Calculated properties

## rutile GeO2 in P42/mnm, tetragonal, (001)-plane biaxial strain: -3.6%
GGA-PBE results
energy relative to the unstrained cell: 26.08 meV/atom
mean in-plane stress, positive in tension: -12.46 GPa